WC predicts that monoclinic BaCaN4 [No. 5] (remark: without LO-TO splitting) has a highest zone-center phonon of 1547 cm-1. WC gives tetragonal Cs2PtF4Cl2 [No. 139] (-1% uniaxial strain along [001]) a volume of 21 Å³/atom.